First-principles data

Q: What does HSE06 ΔSCF on r²SCAN+rVV10 geometries give for a surface Zn atom (bonded to 3 O, and to Cl of the adsorbate; 1.7 Å below the adsorbate-free surface's top heavy atom) beside reacted BCl3 (split into BCl2 (on O and Zn) and Cl (on Ga)) on bare amorphous InGaZnO4 (coverage 0.86 per nm²) (remark: its lab check passed, but had no case like this; one small patch, and a learned potential made the glass; its calibration, in a metal, may not carry over; other products may be lower)?
A: The Zn 2p3/2 core ionization energy (relative to the vacuum level of the surface with no adsorbate, calibrated using one experimental peak) is 1027.84 eV.